Simulation summary

- Mn4CoO8 (space group #166): r2SCAN+U pressure derivative of the band gap -64.8 meV/GPa, computed band-gap deformation potential dE_g/d ln V 6.57 eV, d ln M/d ln V 0.26, B 101 GPa
- RbLiCaBr4 (space group P21/m): r2SCAN+rVV10 Rb-site V_zz -3.22 ×10²¹ V/m², electric field gradient asymmetry η at the rubidium nucleus 0.06, modulus of the rubidium nuclear quadrupole coupling e²Qq/h 10.4 MHz, highest NQR transition frequency for Rb 5.20 MHz, Li-site V_zz -0.029 ×10²¹ V/m², electric field gradient asymmetry η at the lithium nucleus 0.71